Calculations on ordered ScAl0.5In0.5S3 (Cm) with rev-vdW-DF2 (remark: doubtful: the cells may differ in a second way, such as a distortion that only some of them made, so their differences needn't come from the stated change) yield a lattice parameter along the a axis of 18.02 Å and a β angle of the conventional unit cell of 97.23 deg.
With BEEF-vdW, we obtain for KPdAu3C6N6 (P312) (remark: doubtful: a missing or small moment may come from starting with too little spin, or none) an average DOS within approximately ±0.4 eV of the Fermi level of 0.330 states/eV per atom.